Calculated properties

Hf3Co2Cu3 [P31m], Rh substituting for Co, 1 in 6; r²SCAN+rVV10; substitution energy: -0.84 eV
A15 triniobium germanide, iron incorporated on the germanium sublattice, sublattice concentration 1/8; PET-OMat-S (machine-learned potential); substitution energy: 1.28 eV